crystal; symmetry; method; result
CsZr5As3; Cmcm; r2SCAN meta-GGA; formation energy -0.6 eV/atom
Ba6Pd; P21/m; r2SCAN meta-GGA; volume 57 Å³/atom